compound	space group	system	functional	oxygen-17 hyperfine interaction tensor eigenvalue closest to zero [MHz]	¹⁷O HFC principal value A_ii (second largest in magnitude) [MHz]	principal component of A(¹⁷O) with the largest absolute value [MHz]	A_iso^core(¹⁷O) [MHz]
MgO	Fm-3m	Na on Mg's site next to a vacancy of Mg, charge +1, spin 2, about C2v symmetry, nucleus: O with 6 Mg at 2.07 to 2.14 Å, 5.01 Å from the atom with the most spin, mean of 4 alike	DFT-HSE06	0.85	0.87	-3.35	1.12